Calculated properties

| formula | system | theory | remark | lattice thermal conductivity (LTC) with 1 × 10^17 defects/cm^3 at T = 300 K [W/m·K] | phonon heat conductivity for 1 × 10¹⁸ defects per cubic centimetre at 300 K [W/m·K] | κL at 300 K with 1 × 10¹⁹ defects/cm³ [W/m·K] | phonon thermal conductivity at 300 K and a defect density of 1 × 10²⁰ cm⁻³ [W/m·K] | 300 K lattice thermal conductivity at a defect density of 1E21 cm-3 [W/m·K] |
|---|---|---|---|---|---|---|---|---|
| 4H-silicon carbide | Mn_{Si} center, 4H structure, k site of the Si sublattice, defect charge +1, 2 unpaired spins, scattering by free electrons and holes omitted, mean over crystal directions | PBEsol (partly with r²SCAN force constants) + T-matrix and Boltzmann transport | the same calculation in r2SCAN missed its lab check on dopants that give free carriers; the defect's scattering is probably a little low; leaves out scattering by the defect's spin or reorientation; from a small supercell, whose images affect the defect strongly | 425 | 418 | 368 | 227 | 101 |